formula; symmetry; case; functional; remark; result; measured
CsRbTeBr₆; F4̄3m; -; PET-OMAD-S (machine-learned potential); -; "transverse acoustic velocity vT in polycrystalline form 1.050 km s⁻¹; elastic-constant Debye temperature TD 107.2 K"; -
KO3Cl phase II; R3m; neutral O vacancy, 45-atom cell, from the pure elements; r2SCAN+D3(BJ); doubtful: it includes the strain energy of another functional's geometry; E_form 1.19 eV; -
Au₅CuSn₆; P3̄m1; neutral V(Au) (site 3 of 3), 36-atom cell, from the pure elements; PW91; doubtful: it includes the strain energy of another functional's geometry; E_form 0.21 eV; -
ZrSiC₂; P3m1; -; SevenNet-l3i5 (machine-learned potential); -; formation enthalpy -0.05 eV per atom; -
PbSi₅C₆; P3m1; neutral Pb(Si) (site 5 of 5), 36-atom cell, from the pure elements; WC; doubtful: it includes the strain energy of another functional's geometry; E_form 3.73 eV; -
SnCuPF; P4/mmm; -; AM05; -; "density of states within about 0.4 eV of the Fermi energy 0.142 states/eV per atom; arithmetic mean of the Voigt and Reuss shear moduli 38.92 GPa; E_VRH 100.0 GPa; C11 107.5 GPa; C12 45.97 GPa; C13 36.22 GPa"; -
Ga₂Al₃P₄As(112̄0) slab; R3m; 7.8 Å film; vdW-DF-C09; -; conduction band minimum below the vacuum level 4.22 eV; -
ScInAl₂O₆; P3̄m1; Zn(Al), 1 in 6; PBEsol; -; substitutional energy 5.62 eV; -
Mg₂SnGeO₆; R3; B(Sn), 1 in 4; LAK; doubtful: it includes the strain energy of another functional's geometry; substitutional energy 3.75 eV; -
ordered Sn₀.₁₂₅Ge₀.₈₇₅; P4̄3m; neutral V(Ge) (next to 4 Ge), 32-atom cell; r²SCAN; -; density of states within about 0.4 eV of the Fermi energy 0.207 states/eV per atom; -
Mg₂Zn₂Br₃Cl₅; P1; -; PET-OMat-S+D3(BJ) (machine-learned potential); -; V/N 23.4 Å3/atom; -
InAl4As4Sb; Imm2; (010) surface, 8.2 Å film; LDA; -; theoretical band gap 0.78 eV; -
Mo4GaS8; F-43m; (001) surface, 4.9 Å film; PBE; -; ionization potential 4.84 eV; -
ZrSnC₂; P3m1; neutral V(C) (site 4 of 8), 48-atom cell; PBE; doubtful: the moment doesn't fit the electron count, so bands are partly filled on this k-mesh; "net spin magnetization integrated over the cell 0.886 μ_B; largest on-site spin moment 0.050 μ_B"; -
zincblende HgSe(110) slab; -; 6.5 Å film; r²SCAN; -; theoretical band gap 0.91 eV; bulk HgSe (F-43m): band gap 0.0 eV (zero-gap material)
Ga₂AlP₂As; P3m1; Pb(Ga) (next to 1 As and 3 P), 1 in 8; LDA; doubtful: the moment doesn't fit the electron count, so bands are partly filled on this k-mesh; "net spin magnetization integrated over the cell 0.583 μ_B; largest on-site spin moment 0.069 μ_B"; -
YbMg2Bi2; P-3m1; neutral Mg vacancy, under -1.2% of biaxial strain in the (0001) plane, 30-atom cell, from the pure elements; r2SCAN+rVV10; doubtful: it includes the strain energy of another functional's geometry; E_form 2.17 eV; -
BaSrTi₂O₆; P4mm; -; PBEsol; doubtful: it includes the strain energy of another functional's geometry; formation enthalpy -3.20 eV per atom; -
γ-CuBr; F-43m; (110) surface, 15.8 Å film; r²SCAN; doubtful: the cells may differ in a second way, such as a distortion that only some of them made, so their differences needn't come from the stated change; theoretical direct band gap 1.223 eV; bulk CuBr (zinc blende, F-43m): band gap 3.05 eV (298 K)
willemite-II Si3N4; I-43d; C substituting for N, 6.25% C; r²SCAN; -; "net spin magnetization integrated over the cell 1 μ_B; largest on-site spin moment 0.386 μ_B"; -
Si₅C₃Sn₂; Cm; -; LDA; -; formation enthalpy 0.26 eV per atom; -
Ti4Nb3Al9; P4/mmm; neutral Al-on-Ti antisite (site 2 of 3), 32-atom cell, from the pure elements; PBEsol; -; E_form 0.13 eV; -
ordered Ge₀.₁Si₀.₉; R3m; neutral V(Si) (site 6 of 9), 40-atom cell, Si-rich; LDA; doubtful: it includes the strain energy of another functional's geometry; E_form 3.68 eV; -
InSe; -; sheet; PBEsol; -; theoretical band gap 1.69 eV; -